Calculated properties

Pt3PdSi4 (Pm), (010) plane strained biaxially by +0.75% | PET-OMAD-S (machine-learned potential) | energy relative to the unstrained cell 0.887 meV/atom | mean in-plane stress, positive in tension 1.312 GPa